Computed values

| formula | symmetry | system | functional | remark | substitution energy [eV] |
|---|---|---|---|---|---|
| Ca5Sb3 | P63/mcm | Bi(Sb), 1 of 12 replaced | r²SCAN+SOC | doubtful: it includes the strain energy of another functional's geometry | 0.5 |
| AgCrS4Ti | P2/m | Mg(Ag) (site 1 of 2), 1 of 4 replaced | PBEsol | - | -2.5 |
| F5MnRb2 | P4/mmm | Pb(Mn), 1 of 4 replaced | r2SCAN | - | 3.6 |
| PtTe2 | P-3m1 | Ta substituting for Pt, 1 in 9 | WC | doubtful: it includes the strain energy of another functional's geometry | 1.4 |
| V3Ni4Si4 | Immm | Ge substituting for Si (8-fold site), 1 in 12 | r2SCAN | doubtful: it includes the strain energy of another functional's geometry | 0.2 |
| ordered Ta0.25Nb1.75N | P3m1 | C(N) (site 2 of 4), 1 of 16 replaced | PBEsol | - | 0.9 |
| L12-ordered Au3Cu | - | Nb(Cu), 1 of 8 replaced | optPBE-vdW | doubtful: it includes the strain energy of another functional's geometry | 0.6 |
| As4Y3Zr | Cmmm | Sb(As) (next to 4 Y and 2 Zr), 1 of 16 replaced | PBEsol | - | 1.1 |
| O7PSr2V | Cm | La(Sr), 1 of 6 replaced | PBEsol | - | -0.1 |
| CdI2-type hafnium ditelluride | - | Ir(Hf), 1 of 9 replaced | HSE06 | doubtful: it includes the strain energy of another functional's geometry | 2.6 |
| NaAg2PS4 | I-42m | Si substituting for P, 1 in 4 | HSE06 | doubtful: the run may have ended in a false, metastable or unconverged electronic or spin state | -0.1 |
| tellurium trioxide (TeO3) | R-3c | Rh(Te), 1 of 8 replaced | r²SCAN-L | doubtful: it includes the strain energy of another functional's geometry | 2.4 |
| K3NaAu2Sb2 | Pm | Hg substituting for Au, 1 in 8 | HSE06 | doubtful | 1.0 |
| K2Se4SrTh | P2/m | La(Th), 1 of 4 replaced | r²SCAN+SOC | doubtful: it includes the strain energy of another functional's geometry | 1.3 |
| calcium tungsten oxide (CaWO4) | C2/c | Mg(Ca), 1 of 4 replaced | optB88-vdW | doubtful: it includes the strain energy of another functional's geometry | 2.2 |
| AlCo8TaTi2 | Pmm2 | Zr(Ti) (next to 2 Al, 12 Co and 2 Ti), 1 of 4 replaced | MACE-MPA-0 (machine-learned potential) | - | -0.1 |
| Ba2CaTe4Y | P2/m | Ti(Y), 1 of 4 replaced | PBEsol | - | 2.5 |
| RbYbO2 | R-3m | F substituting for O, 1 in 14 | r2SCAN | doubtful | -2.3 |
| O3Sr2Zn | C2/c | Ga(Zn), 1 of 4 replaced | AM05 | doubtful: it includes the strain energy of another functional's geometry | 0.6 |
| InNbPt6 | P4/mmm | Sc(Nb), 1 of 4 replaced | r2SCAN | - | -1.8 |
| Ag2Au | I4/mmm | Pt(Ag), 1 of 18 replaced | PET-OMat-S (machine-learned potential) | - | 0.1 |
| Ba3LaO9Sn2 | P-3m1 | In(Sn), 1 of 4 replaced | r2SCAN | - | 2.5 |
| AlB2-type hafnium diboride | - | Ti(Hf), 1 of 8 replaced | PET-MAD-S 1.6 (machine-learned potential) | - | 0.0 |
| CuRh3Y2 | R-3m | Ag(Cu), 1 of 4 replaced | r2SCAN | - | 0.6 |
| AlCu2Se2Te | Cm | P(Te), 1 of 6 replaced | HSE06 | doubtful: it includes the strain energy of another functional's geometry | 1.2 |
| Al8Cu4U | I4/mmm | Mn(Cu), 1 of 8 replaced | PBEsol | doubtful | -0.3 |
| GaIr2Ni5 | Fmmm | Al(Ga), 1 of 4 replaced | r2SCAN | - | -0.7 |
| cubic perovskite SrFeO3 | Pm-3m | Zn substituting for Fe, 1 in 8 | HSE06 | doubtful | 2.4 |
| CNb2Se2 | - | P(C) in a sheet, 1 of 9 replaced | r²SCAN+SOC | doubtful: it includes the strain energy of another functional's geometry | 0.1 |
| InLaPd6 | P4/mmm | Hg(In), 1 of 4 replaced | PET-OMat-S (machine-learned potential) | - | 1.3 |
| ordered Ba0.5Sr0.5Cl2 | R-3m | O(Cl) (10-fold site), 1 of 16 replaced | PBEsol | - | 2.5 |
| ordered Cd0.25Zn0.75S | P-4m2 | Ga(Zn) (site 1 of 2), 1 of 12 replaced | r2SCAN | - | 1.7 |